{"formula": "(010) 180° domain wall in orthorhombic Pca21 HfO2", "case": "Pbca-like wall (tetragonal pattern reversed, polar layers in register), +1% biaxial strain across the polar axis", "xc": "r2SCAN+rVV10", "average bond length of Hf in the domain interior [Å]": 2.153, "average length of the bonds formed by Hf at the domain boundary [Å]": 2.151, "mean bond length of Hf at the moving wall's transition state [Å]": 2.142}